r2SCAN gives ytterbium palladium arsenide (YbPd2As2) (No. 139) a n(Yb 5d) per atom summed over filled states of 1.7, a n(Yb 4f) per atom summed over filled states of 13.8, an Yb 4f-band center vs. E_F (occupied states) of -0.35 eV, a n(Pd 4d) per atom summed over filled states of 9.3, a Pd 4d-band center vs. E_F (occupied states) of -3.47 eV and a n(As 4s) per atom summed over filled states of 1.5.
r2SCAN+rVV10 predicts that C32H22CuN8O4S4 (No. 1) has a n(N 2p) per atom summed over filled states of 2.8, a normalized first moment of the occupied N 2p projected density of states about the VBM of -5.90 eV, a n(H 1s) per atom summed over filled states of 0.6, a normalized first moment of the occupied H 1s projected density of states about the VBM of -7.19 eV, a n(S 3p) per atom summed over filled states of 4.3 and a normalized first moment of the occupied S 3p projected density of states about the VBM of -3.13 eV.
r2SCAN predicts that corundum-type dithulium trisulfide has a n(Tm 5d) per atom summed over filled states of 1.7, a n(S 3p) per atom summed over filled states of 4.8 and a normalized first moment of the occupied S 3p projected density of states about the VBM of -1.70 eV.
r2SCAN+U predicts that magnesium indium chromium oxide (MgInCrO4) (No. 91) has a n(O 2p) per atom summed over filled states of 5.1 and a normalized first moment of the occupied O 2p projected density of states about the VBM of -2.89 eV.